An As$_{\mathrm{O}}$ center in baddeleyite-type HfO$_{2}$ (O site in a shell of 3 Hf, mean radius 2.08 Å, charge states +2 and +1 with net moments of 1 μB and 0 μB respectively, the +1 state being metastable) was studied in HSE (remark: it has rearranged away from the named sites; one charge is never the lowest (negative U); such barriers missed their lab check, and real ones can be far lower), where its classical thermal barrier for electron capture from the 1D configuration-coordinate model, starting charge state +2 equals 1.19 eV and its activation barrier for capture of an electron at charge +2, Marcus model equals 1.14 eV.

Within r²SCAN, a C$_{\mathrm{i}}$ center in sapphire (Al$_{2}$O$_{3}$) (total magnetization (μB): 1 for q = +1, 0 for q = 0, metastable minimum for q = +1) (remark: one charge is never the lowest (negative U); such barriers missed their lab check, and real ones can be far lower) is found to have a classical thermal barrier for electron capture from the 1D configuration-coordinate model, starting charge state +1 of 1.27 eV, an activation barrier for capture of an electron at charge +1, Marcus model of 1.36 eV, a classical activation energy for hole capture at charge 0, from the CC diagram of 0.59 eV and a Marcus barrier for hole capture in charge state 0 of 0.45 eV.

Within r²SCAN, an Au$_{\mathrm{Si}}$ center in low quartz (SiO$_{2}$) (spin-polarized, total moment 1 μB at charge state 0 and 0 μB at charge state -1) (remark: from an extrapolated curve; such barriers missed their lab check, and real ones can be far lower) is found to have a classical activation energy for hole capture at charge -1, from the CC diagram of 0.34 eV.

The Ga$_{\mathrm{Si}}$–Va$_{\mathrm{C}}$ complex in 4H-SiC (hk configuration, Si(h) and C(k) sites, total magnetic moment 0 μ_B for q = +1 and 1 μ_B for q = 0) was studied in HSE (remark: from an extrapolated curve; such barriers missed their lab check, and real ones can be far lower), where its classical thermal barrier for electron capture from the 1D configuration-coordinate model, starting charge state +1 equals 0.22 eV.

Within HISS, a Li$_{\mathrm{Ga}}$ center in β-Ga$_{2}$O$_{3}$ (space group C2/m, monoclinic) (Ga site in a shell of 4 O, mean radius 1.84 Å, charge states -1 and -2 with net moments of 1 μB and 0 μB respectively, the -2 state being metastable) (remark: the host also self-traps holes; from an extrapolated curve; such barriers missed their lab check, and real ones can be far lower) is found to have a classical activation energy for hole capture at charge -2, from the CC diagram of 0.20 eV.

Within r²SCAN, the Va$_{\mathrm{Ga}}$–Va$_{\mathrm{O}}$ complex in ZnGaInO$_{4}$ (space group P2/m, monoclinic) (ordered cations, at the O site with nearest neighbours 2 Ga + 2 Zn (d$_{avg}$ = 1.99 Å), spin moment 1 μB in the 0 charge state and 0 μB in the -1 charge state) (remark: such barriers missed their lab check, and real ones can be far lower) is found to have a classical thermal barrier for electron capture from the 1D configuration-coordinate model, starting charge state 0 of 0.35 eV, an activation barrier for capture of an electron at charge 0, Marcus model of 0.39 eV and a Marcus barrier for hole capture in charge state -1 of 0.00 eV.

A Sc$_{\mathrm{i}}$ center in Si-I (spin-polarized, total moment 0 μB at charge state +3 and 1 μB at charge state +2) was studied in DD-r2SCAN (remark: such barriers missed their lab check, and real ones can be far lower), where its classical activation energy for hole capture at charge +2, from the CC diagram equals 0.00 eV and its Marcus barrier for hole capture in charge state +2 equals 0.00 eV.

Os on Si's site in beta-Si3N4 (space group P63/m) (net spin 2 μB at charge -4 and 1 μB at charge -5, in a metastable form at charge -5) was studied in HISS (remark: one charge is never the lowest (negative U); the spin is unsure; an unsure charge correction; such barriers missed their lab check, and real ones can be far lower), where its classical thermal barrier for electron capture from the 1D configuration-coordinate model, starting charge state -4 equals 0.01 eV and its activation barrier for capture of an electron at charge -4, Marcus model equals 0.01 eV.

A Pt$_{\mathrm{Ga}}$ center in wurtzite GaN (space group P6$_{3}$mc, hexagonal) (spin-polarized, total moment 2 μB at charge state -1 and 1 μB at charge state -2) was studied in HISS (remark: the carrier changes its orbital on the way; such barriers missed their lab check, and real ones can be far lower), where its classical thermal barrier for electron capture from the 1D configuration-coordinate model, starting charge state -1 equals 0.02 eV, its activation barrier for capture of an electron at charge -1, Marcus model equals 0.02 eV and its Marcus barrier for hole capture in charge state -2 equals 2.15 eV.

A Re$_{\mathrm{Zr}}$ center in monoclinic ZrO$_{2}$ (space group P2$_{1}$/c, monoclinic) (total magnetization (μB): 2 for q = -1, 1 for q = -2, metastable minimum for q = -1) was studied in r²SCAN (remark: one charge is never the lowest (negative U); the spin is unsure; such barriers missed their lab check, and real ones can be far lower), where its classical thermal barrier for electron capture from the 1D configuration-coordinate model, starting charge state -1 equals 0.13 eV.